a-Ge30Si16S54 | HSE06 (remark: a learned potential made the glass) | calculated band gap (tail states excluded): 2.448 eV
a-Hf16.67Si16.67O66.67 (at.%), calcium dopant on a hafnium site, mean of the individual site values | r2SCAN (remark: the same calculation in HSE06 failed its lab check; a learned potential made the glass) | ε(−/0) − Ev: 1.03 eV | ε(2−/−) − Ev: 1.00 eV | ε(2−/0) − Ev: 1.01 eV
a-Hf0.68Ba0.19Al0.13O1.042N0.468 | r2SCAN+rVV10 (remark: a learned potential made the glass) | density: 7.91 g/cc
amorphous 27.9Sc2O3·27.1Al2O3·45HfO2 | r2SCAN+rVV10 (remark: a learned potential made the glass) | density: 5.53 g/cc
a-Ga40O60 (at.%), arsenic dopant on a gallium site | HSE06 (remark: this method failed its lab check; a learned potential made the glass; often metastable) | CTL standard deviation across sites, (0/-1), relative to E_VBM: 0.44 eV
a-Sb40Te27Se33 | r2SCAN+rVV10 (remark: a learned potential made the glass) | density: 5.515 g/cc | Young's modulus: 19.730 GPa | mean coordination number (MCN): 2.603 | bond length (mean): 2.757 angstrom | formation energy per atom (E_form): -0.106 eV per atom
amorphous 27.5Ta2O5·37.6SiO2·28.2HfO2·6.7Al2O3 | r2SCAN (remark: a learned potential made the glass) | static dielectric constant ε0: 11.361
La50Ti50 amorphous alloy (at.%) | r2SCAN (remark: a learned potential made the glass; the alloy has partly unmixed) | harmonic phonon specific heat at 500 K: 0.264 kJ/(kg K) | harmonic phonon specific heat at 600 K: 0.265 kJ/(kg K)